Computed values

[r2SCAN+SOC] RuLa2Si (R3m): average DOS within approximately ±0.2 eV of the Fermi level = 0.906 states/eV per atom, average electron speed at the Fermi level = 2.320 10⁵ m/s
[DFT (r2SCAN)] CaV2Ga4 (I4/mmm): average DOS within approximately ±0.2 eV of the Fermi level = 0.584 states/eV per atom
[DFT-LDA] (10-11) PdPt2Sr6 surface (P-31m), t_film = 14.1 Å: average DOS within approximately ±0.2 eV of the Fermi level = 0.539 states/eV per atom
[DFT (PBEsol)] (110) RhMnHf2 surface (P4/mmm), t_film = 8.9 Å: average DOS within approximately ±0.2 eV of the Fermi level = 0.762 states/eV per atom, degree of spin polarisation around E_F = -50.66 %, largest local spin magnetic moment μ_spin = 2.152 μB
[BEEF-vdW] (110) NbTaTi3 surface (C2/m), t_film = 12.8 Å: average DOS within approximately ±0.2 eV of the Fermi level = 1.593 states/eV per atom
[hybrid DFT (HSE06)] CaYAuGe (F-43m), (110) surface, 7.5 Å film (remark: doubtful): average DOS within approximately ±0.2 eV of the Fermi level = 0.168 states/eV per atom
[BEEF-vdW] Co4Mn (I4/m): average DOS within approximately ±0.2 eV of the Fermi level = 1.170 states/eV per atom, degree of spin polarisation around E_F = -54.57 %, largest local spin magnetic moment μ_spin = 3.030 μB
[HSE12s] (101) CuAg4Mg5 surface (P4/mmm), t_film = 12.6 Å (remark: doubtful): average DOS within approximately ±0.2 eV of the Fermi level = 0.274 states/eV per atom
[r2SCAN+SOC] MgPtPd4 (Cmmm), (100) surface, 7.8 Å film: average DOS within approximately ±0.2 eV of the Fermi level = 1.058 states/eV per atom
[optB88-vdW] Pd4Te (P-42_1c): average DOS within approximately ±0.2 eV of the Fermi level = 0.420 states/eV per atom
[r2SCAN+D3(BJ)] PdF4 (Cmce), sheet, 1 layer: average DOS within approximately ±0.2 eV of the Fermi level = 0.478 states/eV per atom
[DFT (r2SCAN)] Ir2Y5, slab model of the (001) surface, ca. 7 Å thick, outermost iridium exchanged for copper: average DOS within approximately ±0.2 eV of the Fermi level = 1.162 states/eV per atom